DFT results

DFT-PBEsol predicts that Y2ZrAg3 (space group P-3m1) has an E<sub>f</sub> of -0.19 eV/atom. rev-vdW-DF2 gives triclinic Ga<sub>4</sub>AlAs<sub>4</sub>N (space group P1) (remark: doubtful: it includes the strain energy of another functional's geometry) an E<sub>f</sub> of -0.36 eV/atom. hybrid DFT (HSE06) predicts that rhombohedral Sn<sub>5</sub>SSe<sub>2</sub>Te<sub>2</sub> (space group R3m) has an E<sub>f</sub> of -0.33 eV/atom. hybrid DFT (HSE06) gives tetragonal TiAg<sub>2</sub>Zn (space group I4/mmm) (remark: doubtful: it includes the strain energy of another functional's geometry) an E<sub>f</sub> of 0.05 eV/atom. hybrid DFT (HSE06) predicts that Ag2SnSe3 (space group Imm2) (remark: doubtful: it includes the strain energy of another functional's geometry) has an E<sub>f</sub> of -0.32 eV/atom. vdW-DF-cx predicts that tetragonal CdZrZn<sub>2</sub> (space group P4/mmm) (remark: doubtful: it includes the strain energy of another functional's geometry) has an E<sub>f</sub> of -0.18 eV/atom. hybrid DFT (HSE06) predicts that cubic RuAgGaAl (space group F-43m) has an E<sub>f</sub> of -0.21 eV/atom. r²SCAN+rVV10 predicts that Co4Mn3Fe (space group Im-3m) has an E<sub>f</sub> of -0.21 eV/atom. DFT (LDA) gives hexagonal Sc<sub>2</sub>GeC (space group P6<sub>3</sub>/mmc) an E<sub>f</sub> of -0.72 eV/atom. PET-OMat-S (machine-learned potential) predicts that NbAu2Zn3 (space group P4/mmm) has an E<sub>f</sub> of -0.18 eV/atom. In the lab, BaWO4 (I41/a) shows a formation enthalpy of -407.7 kcal/mol, or -2.947 eV/atom (298 K). hybrid DFT (HSE06) gives scheelite-type BaWO<sub>4</sub> (space group I4<sub>1</sub>/a) an E<sub>f</sub> of -2.70 eV/atom. r²SCAN+rVV10 gives trigonal RbMgSbCl<sub>6</sub> (space group P312) an E<sub>f</sub> of -1.73 eV/atom. HSE06+D3(BJ) predicts that monoclinic HfSnSSe<sub>3</sub> (space group Cm) has an E<sub>f</sub> of -1.07 eV/atom. TM gives orthorhombic ordered Mg<sub>0.25</sub>Zn<sub>0.75</sub>O (space group Pmm2) (remark: doubtful: it includes the strain energy of another functional's geometry) an E<sub>f</sub> of -1.74 eV/atom. SCAN+rVV10 predicts that monoclinic Th<sub>4</sub>N<sub>4</sub>ClF<sub>3</sub> (space group Cm) (remark: doubtful: it includes the strain energy of another functional's geometry) has an E<sub>f</sub> of -2.93 eV/atom. SevenNet-l3i5 (machine-learned potential) predicts that tetragonal Nb<sub>4</sub>Rh (space group I4/m) has an E<sub>f</sub> of -0.19 eV/atom. vdW-DF-C09 predicts that orthorhombic InGaB<sub>2</sub>P<sub>4</sub> (space group Amm2) (remark: doubtful: it includes the strain energy of another functional's geometry) has an E<sub>f</sub> of -0.05 eV/atom. r²SCAN+D3(BJ)-ATM predicts that monoclinic LiTa<sub>3</sub>O<sub>8</sub> (space group Cm) (remark: doubtful: it includes the strain energy of another functional's geometry) has an E<sub>f</sub> of -2.97 eV/atom. HSE06+D3(BJ) predicts that LuGaTe3 (space group Cmc21) has an E<sub>f</sub> of -0.94 eV/atom. DFT (r2SCAN) predicts that tetragonal TaTi<sub>4</sub>Al<sub>5</sub> (space group P4/mmm) has an E<sub>f</sub> of -0.42 eV/atom. hybrid DFT (HSE06) gives tetragonal MgSnHg<sub>2</sub>S<sub>4</sub> (space group I-42m) an E<sub>f</sub> of -0.51 eV/atom. PET-OMat-S (machine-learned potential) gives MgCu4Zn (space group F-43m) an E<sub>f</sub> of -0.07 eV/atom. DFT-PBEsol predicts that Sc2YAl2N5 (space group R3m) has an E<sub>f</sub> of -1.59 eV/atom. r²SCAN+rVV10 predicts that MgTi2Rh3 (space group P4/mmm) has an E<sub>f</sub> of -0.82 eV/atom.